Relaxed structures from a DFT study of an ordered monolayer of the alcohol C18H38O (R-OH → RO* + ½ H2, R = octadecyl) on bare Al(111)

They can include metastable forms, forms that only their symmetry keeps from distorting, and reference structures, such as a clean host or a free molecule. Many lattices were held, and may come from another functional. Learned potentials proposed many of the starting structures, and made any amorphous part.

A slab (12 Al, 18 C, 37 H and 1 O atoms), relaxed in rev-vdW-DF2 with the first 6 atoms held:
68
Lattice="-4.2304 -2.4424 0 0 -4.8848 0 0 0 48" pbc="T T F"
Al -2.82 -3.257 1
Al 0 -3.257 1
Al -1.41 -0.814 1
Al -1.41 -4.071 3.303
Al -2.82 -1.628 3.303
Al 0 -1.628 3.303
Al -2.823 -4.873 5.712
Al -4.229 -2.444 5.713
Al -1.413 -2.434 5.716
Al -4.225 -5.734 7.991
Al -1.458 -5.654 8.021
Al -2.771 -3.216 8.057
O -0.028 -1.638 9.214
C -0.143 -1.825 10.661
H -1.04 -2.454 10.823
H -1.044 -4.782 10.888
H -3.485 -4.841 10.992
H -3.561 -2.381 11.335
C -0.278 -0.509 11.404
H -1.613 -1.323 12.895
C -0.689 -0.712 12.863
H -1.669 -3.682 13.012
H -4.15 -3.742 13.404
C -0.942 -4.281 13.596
H -0.009 -3.684 13.62
H -2.398 -5.074 14.983
C -1.475 -4.462 15.017
H -2.481 -2.553 15.107
H -0.75 -5.047 15.616
C -1.776 -3.143 15.724
H -0.849 -2.538 15.783
H -3.285 -3.924 17.062
C -2.36 -3.319 17.125
H -3.36 -6.289 17.188
H -1.659 -3.907 17.748
C -2.673 -1.997 17.823
H -1.746 -1.397 17.903
H -4.215 -2.773 19.126
H -0.061 -2.695 19.246
C -3.291 -2.168 19.209
H -2.606 -2.757 19.85
C -3.618 -5.73 19.896
H -2.693 -5.129 19.995
H -0.951 -4.071 21.169
C -0.034 -3.457 21.27
H -1.06 -1.553 21.288
H -3.588 -6.48 21.927
C -0.388 -2.136 21.948
H -3.702 -3.966 22.058
H -1.964 -2.923 23.202
C -1.046 -2.314 23.315
H -2.075 -5.294 23.362
H -0.377 -2.904 23.97
C -1.399 -1.001 24.01
H -0.482 -0.39 24.123
H -2.97 -1.803 25.262
C -2.047 -1.201 25.379
H -3.068 -4.18 25.476
H -1.374 -1.808 26.014
C -2.384 -4.784 26.102
H -1.463 -4.178 26.209
H -3.943 -5.586 27.365
C -3.01 -5.002 27.479
H -3.995 -3.063 27.645
H -2.336 -5.63 28.088
C -3.307 -3.703 28.222
H -2.384 -3.125 28.389
H -3.766 -3.892 29.204

A slab (12 Al, 18 C, 37 H and 1 O atoms), relaxed in rev-vdW-DF2 with the first 6 atoms held:
68
Lattice="-4.2304 -2.4424 0 0 -4.8848 0 0 0 48" pbc="T T F"
Al -2.82 -3.257 1
Al 0 -3.257 1
Al -1.41 -0.814 1
Al -1.41 -4.071 3.303
Al -2.82 -1.628 3.303
Al 0 -1.628 3.303
Al -4.224 -7.271 5.621
Al -2.759 -4.925 5.615
Al -1.339 -2.419 6.16
Al -3.352 -3.575 7.843
Al -1.997 -5.998 8.54
Al -0.537 -3.63 8.561
O -1.291 -2.377 9.848
H -3.967 -3.876 10.885
C -0.682 -1.979 11.095
H -1.874 -5.088 11.287
H -0.424 -2.896 11.659
C -1.635 -1.102 11.891
H -2.589 -1.646 12.027
H -0.101 -0.168 13.105
C -1.077 -0.671 13.247
H -2.218 -3.726 13.365
H -0.871 -1.563 13.87
C -2.024 -4.619 13.992
H -3.007 -5.117 14.114
H -0.528 -3.68 15.245
C -1.512 -4.176 15.361
H -2.657 -2.344 15.45
H -1.325 -5.066 15.992
C -2.471 -3.233 16.083
H -3.455 -3.731 16.194
H -0.994 -2.283 17.348
H -3.127 -5.839 17.537
C -1.976 -2.783 17.456
H -1.792 -3.672 18.091
C -2.945 -1.844 18.17
H -3.928 -2.344 18.273
H -1.476 -0.895 19.446
C -2.459 -6.281 19.548
H -3.613 -4.453 19.628
H -2.277 -2.286 20.181
C -3.43 -5.343 20.261
H -0.182 -3.403 20.363
H -1.96 -4.397 21.536
C -2.944 -4.897 21.638
H -4.096 -3.068 21.724
H -2.761 -5.788 22.27
C -3.912 -3.959 22.355
H -0.664 -2.017 22.46
H -2.436 -3.016 23.625
C -3.419 -3.515 23.731
H -0.338 -4.126 23.831
H -3.235 -4.407 24.36
C -0.153 -0.136 24.456
H -1.136 -5.52 24.563
H -2.9 -6.529 25.723
C -3.882 -7.031 25.833
H -0.802 -2.76 25.964
H -3.69 -3.045 26.45
C -0.611 -3.663 26.576
H -1.592 -4.164 26.685
H -3.359 -5.171 27.839
C -0.099 -3.245 27.956
H -1.287 -1.426 28.143
H -4.12 -6.592 28.554
C -1.071 -2.344 28.713
H -2.031 -2.857 28.887
H -0.669 -2.045 29.694

A slab (12 Al, 18 C, 37 H and 1 O atoms), relaxed in rev-vdW-DF2 with the first 6 atoms held:
68
Lattice="-4.2304 -2.4424 0 0 -4.8848 0 0 0 48" pbc="T T F"
Al -2.82 -3.257 1
Al 0 -3.257 1
Al -1.41 -0.814 1
Al -1.41 -4.071 3.303
Al -2.82 -1.628 3.303
Al 0 -1.628 3.303
Al -2.805 -4.903 5.717
Al -0.035 -4.902 5.732
Al -1.419 -2.421 5.716
Al -4.227 -5.684 7.997
Al -2.81 -3.246 7.992
Al -1.404 -5.685 8.516
O -1.445 -5.531 10.246
H -1.088 -2.568 11.005
H -3.192 -3.797 11.275
C -1.118 -1.505 11.332
C -4.021 -3.561 11.969
H -4.019 -2.464 12.115
H -1.928 -1.425 12.082
H -3.844 -5.364 13.16
C -3.805 -4.267 13.308
H -1.644 -4.154 13.331
C -2.493 -3.899 13.994
H -0.416 -1.584 13.986
H -2.45 -2.801 14.129
H -2.368 -5.677 15.221
C -2.313 -4.579 15.35
H -0.152 -4.493 15.394
H -3.163 -4.314 16.008
C -1.003 -4.218 16.046
H -0.945 -3.119 16.166
H -0.893 -1.098 17.294
C -0.835 -4.883 17.412
H -2.905 -2.358 17.463
C -3.759 -6.962 18.11
H -1.688 -4.608 18.062
H -3.698 -5.862 18.222
H -3.652 -3.835 19.368
C -3.595 -2.734 19.48
H -1.434 -2.652 19.541
H -0.22 -4.898 20.125
C -2.291 -2.367 20.183
H -2.231 -6.152 20.29
H -2.198 -4.12 21.449
H -4.204 -5.387 21.617
C -2.134 -3.019 21.556
H -2.99 -2.732 22.197
C -0.829 -2.656 22.258
H -0.766 -1.555 22.364
H -0.741 -4.407 23.526
C -0.677 -3.307 23.632
H -2.746 -5.681 23.71
C -3.606 -5.388 24.343
H -1.534 -3.02 24.271
H -3.541 -4.287 24.446
H -3.524 -2.251 25.612
C -3.474 -6.035 25.72
H -1.314 -1.062 25.849
H -0.116 -3.313 26.34
C -2.192 -5.66 26.459
H -2.139 -4.558 26.56
H -2.115 -2.517 27.736
C -2.084 -1.416 27.843
H -4.147 -3.722 28.03
H -2.975 -6.031 28.439
C -0.822 -1.01 28.597
H -0.795 -4.804 28.759
H -0.758 -1.497 29.583

A slab (12 Al atoms), relaxed in rev-vdW-DF2 with the first 6 atoms held:
12
Lattice="-4.2304 -2.4424 0 0 -4.8848 0 0 0 48" pbc="T T F"
Al -2.82 -3.257 1
Al 0 -3.257 1
Al -1.41 -0.814 1
Al -1.41 -4.071 3.303
Al -2.82 -1.628 3.303
Al 0 -1.628 3.303
Al -2.81 -4.879 5.776
Al -4.22 -2.437 5.776
Al -1.4 -2.437 5.778
Al -4.228 -5.699 8.153
Al -1.409 -5.696 8.153
Al -2.816 -3.254 8.15

A slab (28 Al, 36 C, 74 H and 2 O atoms), relaxed in rev-vdW-DF2 with the first 14 atoms held:
140
Lattice="-9.8709 -2.4424 0 0 -4.8848 0 0 0 48" pbc="T T F"
Al -7.051 -5.699 1
Al -4.23 -5.699 1
Al -8.461 -3.257 1
Al -5.641 -3.257 1
Al -2.82 -3.257 1
Al 0 -3.257 1
Al -1.41 -0.814 1
Al -8.461 -6.513 3.303
Al -7.051 -4.071 3.303
Al -4.23 -4.071 3.303
Al -1.41 -4.071 3.303
Al -5.641 -1.628 3.303
Al -2.82 -1.628 3.303
Al 0 -1.628 3.303
Al -8.437 -4.86 5.568
Al -2.81 -4.902 5.635
Al -1.43 -2.409 5.558
Al -5.619 -4.923 5.684
Al -9.841 -2.492 5.681
Al -7.02 -2.465 5.695
Al -4.254 -2.448 5.776
Al -0.028 -3.204 7.723
Al -7.215 -5.598 7.986
Al -2.734 -3.311 7.956
Al -5.64 -3.366 8.099
Al -4.16 -5.695 8.155
Al -8.485 -3.168 8.2
Al -1.402 -0.822 8.164
O -5.227 -1.936 9.327
O -0.019 -0.819 9.542
H -1.027 -4.364 10.768
H -4.059 -3.672 10.82
C -5.355 -1.974 10.772
C -0.123 -0.119 10.808
H -9.118 -6.775 10.909
H -6.317 -2.472 11.003
H -5.417 -5.815 11.138
H -3.257 -2.156 11.241
C -4.191 -2.732 11.391
H -8.279 -4.699 11.568
H -0.925 -1.897 11.699
C -0.208 -1.097 11.971
C -8.748 -4.154 12.411
H -3.187 -4.861 12.706
H -8.048 -3.337 12.68
H -0.651 -0.567 12.833
C -4.382 -3.073 12.866
H -5.352 -3.591 13.001
H -9.572 -5.934 13.322
H -2.287 -3.445 13.262
C -3.254 -3.975 13.37
H -7.043 -6.145 13.473
H -4.434 -2.152 13.479
C -8.932 -5.08 13.616
C -7.639 -5.609 14.239
H -9.502 -4.539 14.397
H -7.016 -4.755 14.57
H -2.247 -1.359 14.573
C -3.418 -4.442 14.814
H -4.391 -4.959 14.924
H -8.493 -2.525 15.084
H -1.321 -4.854 15.157
C -2.294 -5.376 15.261
C -7.908 -6.535 15.43
H -5.989 -2.66 15.433
H -3.46 -3.564 15.487
H -8.558 -6.007 16.155
C -6.65 -2.138 16.151
H -1.266 -2.792 16.42
H -6.075 -6.148 16.515
C -2.441 -0.994 16.694
H -3.412 -1.517 16.803
H -7.525 -3.945 16.961
H -0.34 -1.407 17.014
C -1.311 -1.932 17.118
C -6.957 -3.067 17.329
H -2.482 -5.016 17.387
H -5.034 -4.064 17.361
H -7.629 -2.548 18.039
C -5.709 -3.549 18.072
H -0.282 -4.246 18.286
H -5.144 -2.671 18.445
C -1.457 -2.446 18.549
H -2.429 -2.969 18.652
H -6.59 -5.358 18.872
H -9.228 -5.3 18.877
C -0.329 -3.382 18.979
C -6.017 -4.484 19.242
H -1.503 -1.584 19.244
H -4.1 -5.492 19.251
C -4.764 -4.974 19.971
H -6.683 -3.969 19.962
H -9.181 -3.248 20.174
H -4.19 -4.101 20.338
C -0.485 -3.887 20.413
H -1.458 -4.409 20.513
H -8.259 -6.741 20.76
H -5.641 -1.898 20.78
C -9.232 -2.378 20.859
C -5.062 -5.91 21.144
H -0.535 -3.02 21.101
H -3.146 -2.034 21.13
H -5.718 -5.393 21.871
C -3.801 -1.516 21.858
H -8.216 -4.672 22.077
H -3.222 -5.527 22.217
C -9.399 -2.872 22.296
H -0.501 -0.951 22.393
H -7.306 -3.276 22.67
H -4.667 -3.323 22.679
C -8.278 -3.801 22.76
H -9.455 -6.884 22.976
H -2.171 -3.457 23.011
C -4.087 -2.449 23.035
C -2.82 -2.933 23.741
H -4.739 -1.93 23.764
H -7.261 -6.088 23.994
H -2.239 -2.057 24.088
C -8.457 -4.295 24.196
H -9.425 -4.827 24.282
H -6.361 -4.68 24.572
H -3.675 -4.737 24.581
C -7.329 -5.211 24.668
H -1.18 -4.861 24.897
C -3.095 -3.859 24.927
H -8.53 -3.423 24.876
C -1.822 -4.337 25.629
H -3.743 -3.338 25.659
H -6.256 -2.596 25.923
H -1.243 -3.457 25.967
C -7.497 -5.695 26.11
H -8.457 -6.237 26.201
H -5.386 -6.051 26.527
H -2.672 -1.262 26.505
C -6.347 -1.707 26.569
C -2.104 -5.254 26.819
H -7.578 -4.818 26.779
H -1.174 -0.714 27.296
H -2.702 -4.734 27.586
H -6.489 -2.057 27.604

A slab (28 Al, 36 C, 74 H and 2 O atoms), relaxed in rev-vdW-DF2 with the first 14 atoms held:
140
Lattice="-9.8709 -2.4424 0 0 -4.8848 0 0 0 48" pbc="T T F"
Al -7.051 -5.699 1
Al -4.23 -5.699 1
Al -8.461 -3.257 1
Al -5.641 -3.257 1
Al -2.82 -3.257 1
Al 0 -3.257 1
Al -1.41 -0.814 1
Al -8.461 -6.513 3.303
Al -7.051 -4.071 3.303
Al -4.23 -4.071 3.303
Al -1.41 -4.071 3.303
Al -5.641 -1.628 3.303
Al -2.82 -1.628 3.303
Al 0 -1.628 3.303
Al -8.473 -4.909 5.641
Al -2.869 -4.899 5.591
Al -7.031 -2.454 5.625
Al -4.278 -2.439 5.64
Al -1.407 -2.447 5.636
Al -0.034 -0.035 5.611
Al -5.618 -4.866 5.871
Al -2.831 -3.21 7.832
Al -0.021 -3.359 7.92
Al -8.41 -3.323 7.938
Al -7.125 -5.816 8.004
Al -1.53 -0.748 7.978
Al -4.279 -5.747 8.327
Al -5.652 -3.261 8.316
O -0.116 -1.702 9.09
O -4.862 -4.442 9.646
H -8.802 -2.412 10.514
C -0.223 -1.666 10.559
H -1.193 -1.191 10.801
H -0.256 -2.71 10.923
H -8.002 -3.902 11.019
H -3.606 -2.63 11.044
C -4.855 -4.372 11.087
C -8.936 -3.32 11.136
H -2.723 -4.128 11.367
H -5.794 -3.882 11.409
H -4.865 -5.405 11.49
C -3.657 -3.582 11.609
H -7.938 -5.977 12.291
C -9.115 -2.878 12.584
H -0.214 -4.794 12.693
H -7.011 -2.47 12.882
C -7.979 -6.828 13
H -2.563 -1.474 12.968
C -3.738 -3.282 13.109
H -9.161 -3.75 13.264
H -4.703 -2.782 13.325
H -1.627 -2.898 13.439
C -2.597 -2.385 13.599
H -3.75 -4.225 13.692
H -6.939 -4.498 14.086
C -8.093 -6.299 14.424
H -9.063 -5.778 14.549
H -5.985 -5.87 14.657
C -6.955 -5.35 14.794
H -1.561 -5.035 14.86
H -8.115 -2.261 15.137
C -2.718 -1.968 15.068
H -3.694 -1.466 15.223
H -0.618 -1.544 15.395
C -1.594 -1.035 15.527
H -2.74 -2.869 15.711
H -5.895 -3.023 15.908
C -7.052 -4.827 16.223
H -8.023 -4.307 16.357
H -4.946 -4.401 16.473
C -5.916 -3.882 16.607
H -0.565 -3.636 16.725
H -7.074 -5.682 16.927
C -1.724 -0.565 16.977
H -2.698 -4.938 17.112
H -9.492 -2.58 17.277
C -0.595 -4.509 17.408
H -1.751 -1.443 17.652
H -4.87 -1.565 17.757
C -6.028 -3.373 18.042
H -7.001 -2.857 18.171
H -3.925 -2.946 18.319
C -4.898 -2.431 18.448
H -9.424 -4.649 18.575
H -6.055 -4.236 18.736
C -0.713 -4.017 18.851
H -1.685 -3.501 18.986
H -8.479 -6.033 19.133
C -9.451 -5.516 19.265
H -0.738 -4.885 19.538
H -3.866 -5.005 19.615
C -5.021 -1.932 19.886
H -5.996 -6.304 20.012
H -2.92 -1.502 20.176
C -3.895 -0.988 20.302
H -8.402 -3.208 20.428
H -5.05 -2.799 20.574
C -9.565 -5.016 20.705
H -0.665 -2.055 20.839
H -7.459 -4.594 20.985
C -8.43 -4.075 21.116
H -9.593 -5.882 21.395
H -2.861 -3.571 21.485
C -4.025 -5.38 21.742
H -4.998 -4.864 21.865
H -1.924 -4.958 22.046
C -2.897 -4.442 22.169
H -7.382 -6.654 22.289
H -4.06 -1.365 22.427
C -8.545 -3.578 22.558
H -9.517 -3.061 22.69
H -6.441 -3.156 22.844
C -7.412 -2.639 22.974
H -8.574 -4.446 23.245
H -1.868 -2.144 23.369
C -3.033 -3.953 23.61
H -4.006 -3.436 23.729
H -0.933 -3.535 23.921
C -1.906 -3.02 24.047
H -6.362 -5.225 24.167
H -3.075 -4.825 24.29
C -7.532 -2.147 24.417
H -8.501 -6.511 24.547
H -5.427 -1.735 24.71
C -6.397 -6.101 24.844
H -7.568 -3.018 25.1
H -0.847 -0.723 25.254
C -2.038 -2.537 25.491
H -3.009 -2.021 25.612
H -9.799 -4.564 25.85
C -0.902 -1.606 25.912
H -5.306 -3.819 26.063
H -2.075 -3.411 26.167
C -6.517 -5.622 26.291
H -7.481 -5.095 26.419
H -4.402 -5.229 26.656
C -5.371 -4.705 26.717
H -1.025 -1.249 26.946
H -6.561 -6.499 26.962
H -5.495 -4.352 27.752

A slab (28 Al, 36 C, 74 H and 2 O atoms), relaxed in rev-vdW-DF2 with the first 14 atoms held:
140
Lattice="-9.8709 -2.4424 0 0 -4.8848 0 0 0 48" pbc="T T F"
Al -7.051 -5.699 1
Al -4.23 -5.699 1
Al -8.461 -3.257 1
Al -5.641 -3.257 1
Al -2.82 -3.257 1
Al 0 -3.257 1
Al -1.41 -0.814 1
Al -8.461 -6.513 3.303
Al -7.051 -4.071 3.303
Al -4.23 -4.071 3.303
Al -1.41 -4.071 3.303
Al -5.641 -1.628 3.303
Al -2.82 -1.628 3.303
Al 0 -1.628 3.303
Al -8.456 -4.859 5.604
Al -5.626 -4.919 5.636
Al -2.802 -4.913 5.587
Al -1.398 -2.444 5.594
Al -9.805 -2.459 5.658
Al -7.035 -2.481 5.695
Al -4.261 -2.446 5.713
Al -7.193 -5.589 7.91
Al -2.769 -3.34 7.864
Al -0.025 -3.221 7.957
Al -1.403 -0.847 7.959
Al -4.186 -5.701 8.087
Al -5.65 -3.336 8.077
Al -8.51 -3.167 8.632
O -5.058 -1.996 9.324
O -8.498 -3.073 10.387
H -3.778 -3.854 10.642
C -4.988 -2.088 10.781
H -9.465 -4.873 10.876
H -2.849 -2.381 10.949
H -5.938 -2.54 11.115
H -4.941 -5.942 11.176
C -3.784 -2.909 11.221
C -8.954 -4.006 11.355
H -7.065 -4.998 11.512
H -9.706 -3.511 12.008
C -7.788 -4.513 12.196
H -2.602 -5.037 12.421
H -7.274 -3.638 12.638
C -3.79 -3.251 12.709
H -8.681 -6.37 12.861
H -1.662 -3.627 12.921
H -4.741 -3.76 12.961
C -2.619 -4.157 13.096
C -8.181 -5.488 13.305
H -3.765 -2.326 13.318
H -6.239 -6.425 13.434
H -8.919 -5.011 13.98
C -6.964 -5.938 14.116
H -1.519 -1.548 14.254
H -6.444 -5.044 14.516
C -2.692 -4.635 14.545
H -3.658 -5.156 14.705
H -0.582 -0.159 14.82
H -7.823 -2.888 14.888
C -1.55 -0.683 14.947
H -2.707 -3.759 15.223
H -5.339 -2.967 15.288
C -7.276 -2.004 15.271
H -7.961 -6.391 15.985
C -6.015 -2.464 16.006
H -0.517 -2.996 16.131
H -5.461 -1.576 16.371
C -1.677 -1.186 16.385
H -2.651 -1.704 16.504
H -9.448 -4.052 16.698
H -6.856 -4.285 16.824
C -0.551 -2.125 16.815
H -1.712 -5.203 17.073
H -4.358 -4.389 17.138
C -6.286 -3.404 17.181
C -5.008 -3.878 17.875
H -6.939 -2.897 17.917
H -9.413 -6.875 18.026
H -4.434 -2.996 18.224
C -0.696 -2.615 18.256
H -1.672 -3.129 18.371
H -8.469 -5.484 18.577
C -9.445 -5.996 18.699
H -5.84 -5.694 18.709
H -0.733 -1.742 18.936
H -3.339 -0.919 19.011
C -5.264 -4.813 19.057
C -3.985 -5.287 19.747
H -5.911 -4.302 19.796
H -8.424 -3.398 19.918
C -9.588 -6.472 20.146
H -3.407 -4.406 20.091
H -0.691 -4.544 20.268
H -7.488 -2.003 20.472
C -8.462 -2.52 20.593
H -4.822 -2.213 20.586
H -9.624 -5.592 20.819
H -2.321 -2.319 20.909
C -4.248 -1.331 20.933
C -2.975 -1.802 21.637
H -4.9 -5.699 21.664
H -7.436 -4.808 21.809
C -8.604 -2.999 22.038
H -2.402 -0.92 21.987
H -9.577 -3.516 22.158
H -6.505 -3.411 22.365
C -7.476 -3.93 22.484
H -3.82 -3.612 22.47
H -8.643 -7.006 22.712
H -1.322 -3.713 22.815
C -3.25 -2.729 22.822
C -1.983 -3.198 23.539
H -3.91 -2.211 23.545
H -6.443 -6.215 23.709
C -7.62 -4.409 23.929
H -1.415 -2.315 23.893
H -8.59 -4.932 24.047
H -5.518 -4.811 24.26
C -6.489 -5.334 24.381
H -2.83 -5.01 24.364
H -7.665 -3.531 24.602
C -2.263 -4.127 24.72
H -0.341 -0.238 24.72
C -0.997 -4.594 25.438
H -2.927 -3.613 25.443
H -5.418 -2.729 25.633
C -6.631 -5.809 25.828
H -0.424 -3.711 25.78
H -7.595 -6.34 25.942
H -4.517 -1.307 26.21
C -5.485 -1.833 26.273
H -1.842 -1.508 26.292
H -6.687 -4.928 26.495
C -1.275 -0.621 26.634
H -9.203 -4.058 26.66
H -1.936 -4.978 27.347
H -5.614 -2.172 27.313
C 0.001 -1.07 27.348
H -9.308 -2.646 27.736
H -0.22 -1.734 28.198

A slab (16 Al, 18 C, 37 H and 1 O atoms), relaxed in rev-vdW-DF2 with the first 8 atoms held:
72
Lattice="2.8203 4.8848 0 -2.8203 4.8848 0 0 0 48" pbc="T T F"
Al 0 1.628 1
Al -1.41 4.071 1
Al 1.41 4.071 1
Al 0 6.513 1
Al 0 3.257 3.303
Al -1.41 5.699 3.303
Al 1.41 5.699 3.303
Al 0 8.141 3.303
Al -0.001 9.755 5.63
Al -1.407 2.443 5.715
Al -0.001 4.866 5.724
Al -1.408 7.328 5.709
Al -0.004 1.571 8.007
Al -0.003 6.493 8.019
Al -1.466 4.091 8.129
Al 1.469 4.084 8.127
O -0.014 3.201 9.281
H 0.188 1.733 10.732
C -0.094 2.803 10.697
H -1.156 2.887 10.99
H 1.81 3.692 11.144
H 0.273 5.671 11.17
C 0.809 3.606 11.613
C 0.303 4.986 12.041
H -0.741 4.897 12.403
H 0.955 2.992 12.523
H 2.22 5.672 12.777
H 0.646 7.654 12.94
C 1.183 5.56 13.155
C 0.711 6.89 13.738
H 1.248 4.816 13.974
H -0.321 6.772 14.129
H -0.166 2.609 14.472
H -1.678 4.619 14.638
C -1.201 2.517 14.857
C -1.636 3.86 15.444
H 1.668 6.645 15.665
H 0.149 8.658 15.833
H 0.319 4.437 16.171
H -1.188 6.46 16.35
C -0.716 4.355 16.561
C -1.14 5.699 17.154
H -0.674 3.595 17.365
H -2.172 5.614 17.551
H 0.821 6.276 17.868
H -0.68 8.299 18.061
C -0.211 6.193 18.264
C -0.631 7.536 18.863
H -0.164 5.431 19.067
H 1.159 2.567 19.263
H -1.487 3.225 19.573
H -0.172 0.36 19.776
C 0.302 8.025 19.972
C -0.117 9.365 20.576
H 0.352 7.26 20.772
H 1.674 4.393 20.978
H -0.976 5.071 21.277
H 0.307 2.182 21.5
C -2.003 4.971 21.683
C 0.385 1.418 22.298
H -1.938 4.202 22.476
H -0.637 1.312 22.715
H -0.471 6.905 22.985
H 0.833 4.02 23.166
C -1.498 6.812 23.394
C 0.891 3.273 23.98
H -1.435 6.061 24.205
H -0.136 3.181 24.38
H 0.04 8.753 24.706
C 1.826 3.779 25.078
H 1.517 4.768 25.451
H -0.979 7.971 25.935

A slab (16 Al, 18 C, 37 H and 1 O atoms), relaxed in rev-vdW-DF2 with the first 8 atoms held:
72
Lattice="-5.6405 0 0 0 -4.8848 0 0 0 48" pbc="T T F"
Al -2.82 -3.257 1
Al 0 -3.257 1
Al -4.23 -0.814 1
Al -1.41 -0.814 1
Al -4.23 -4.071 3.303
Al -1.41 -4.071 3.303
Al -2.82 -1.628 3.303
Al 0 -1.628 3.303
Al -1.45 -2.467 5.611
Al -5.632 -0.027 5.627
Al -2.864 -0.017 5.666
Al -4.219 -2.439 5.803
Al -0.122 -3.33 7.914
Al -1.351 -0.843 7.886
Al -2.895 -3.319 8.167
Al -4.217 -0.846 8.201
O -3.471 -2.054 9.535
H -4.775 -3.219 10.676
C -4.039 -2.4 10.823
H -4.59 -1.516 11.195
H -2.342 -3.616 11.329
H -1.542 -1.228 11.37
C -2.95 -2.816 11.796
C -2.057 -1.663 12.25
H -3.439 -3.275 12.678
H -2.694 -0.857 12.664
H -0.356 -2.848 12.877
H -5.328 -0.402 13.019
C -1.03 -2.081 13.302
C -0.208 -0.916 13.853
H -1.555 -2.578 14.143
H -0.891 -0.162 14.29
H -4.143 -2.099 14.471
H -3.477 -4.555 14.645
C -4.825 -1.344 14.905
C -4.001 -0.189 15.473
H -5.351 -1.858 15.734
H -4.678 -4.321 15.921
H -2.294 -1.382 16.062
H -1.629 -3.84 16.269
C -2.973 -0.634 16.514
C -2.149 -4.37 17.093
H -3.495 -1.161 17.338
H -2.827 -3.623 17.549
H -0.441 -0.683 17.671
H -5.416 -3.142 17.89
C -1.119 -4.822 18.129
C -0.294 -3.676 18.712
H -1.639 -0.468 18.951
H -0.972 -2.931 19.172
H -4.224 -4.874 19.284
H -3.558 -2.451 19.515
C -4.904 -4.131 19.744
C -4.081 -2.986 20.334
H -5.423 -4.667 20.564
H -4.762 -2.242 20.791
H -2.377 -4.188 20.913
H -1.707 -1.768 21.149
C -3.057 -3.444 21.372
C -2.233 -2.302 21.965
H -3.58 -3.981 22.188
H -2.911 -1.558 22.424
H -0.538 -3.516 22.545
H -5.49 -1.103 22.773
C -1.211 -2.766 23.003
C -0.375 -1.63 23.593
H -1.737 -3.294 23.823
H -1.048 -0.882 24.05
H -4.31 -2.854 24.193
C -4.999 -2.111 24.629
H -4.392 -1.279 25.02
H -5.504 -2.589 25.485

A slab (16 Al, 18 C, 37 H and 1 O atoms), relaxed in rev-vdW-DF2 with the first 8 atoms held:
72
Lattice="2.8203 4.8848 0 -2.8203 4.8848 0 0 0 48" pbc="T T F"
Al 0 1.628 1
Al -1.41 4.071 1
Al 1.41 4.071 1
Al 0 6.513 1
Al 0 3.257 3.303
Al -1.41 5.699 3.303
Al 1.41 5.699 3.303
Al 0 8.141 3.303
Al -0.004 0.013 5.633
Al -1.417 2.499 5.668
Al 1.412 2.498 5.665
Al -0.004 4.905 5.794
Al -0.008 1.509 7.899
Al -0.009 6.647 8.002
Al -1.423 4.09 8.249
Al 1.403 4.092 8.247
O -0.015 4.042 9.574
H 0.317 2.284 10.655
C -0.006 3.33 10.838
H -1.048 3.3 11.208
H 1.924 4.093 11.388
H 0.378 6.076 11.442
C 0.913 4.011 11.836
C 0.438 5.387 12.307
H 1.017 3.338 12.709
H -0.593 5.299 12.705
H -0.449 1.219 12.967
H 0.768 8.047 13.201
C 1.354 5.965 13.389
C 0.869 7.282 13.995
H 1.468 5.218 14.2
H -0.15 7.14 14.408
H -0.004 3.038 14.695
H -1.568 5.013 14.882
C -1.031 2.926 15.097
C -1.485 4.26 15.691
H -0.955 2.17 15.904
H 0.313 9.033 16.105
H 0.47 4.898 16.366
H -1.081 6.878 16.569
C -0.552 4.788 16.782
C -1.001 6.123 17.376
H -0.469 4.035 17.59
H -2.025 6.013 17.788
H 0.954 6.752 18.062
H -0.593 8.738 18.253
C -0.071 6.647 18.471
C -0.519 7.985 19.062
H 0.004 5.895 19.281
H 1.276 2.994 19.469
H -1.385 3.724 19.756
H -0.095 0.835 19.937
C 0.408 8.509 20.159
C -0.037 0.08 20.745
H 0.475 7.758 20.97
H 1.752 4.866 21.139
H -0.91 5.586 21.458
H 0.354 2.682 21.645
C -1.939 5.478 21.855
C 0.429 1.927 22.452
H -1.874 4.718 22.657
H -0.596 1.818 22.859
H -0.436 7.422 23.157
H 0.878 4.546 23.274
C 1.352 2.455 23.551
C 0.916 3.814 24.103
H -1.42 6.606 24.378
H -0.12 3.735 24.483
H 0.051 9.306 24.857
C 1.829 4.336 25.21
H 1.514 5.332 25.561
H 1.829 3.657 26.078
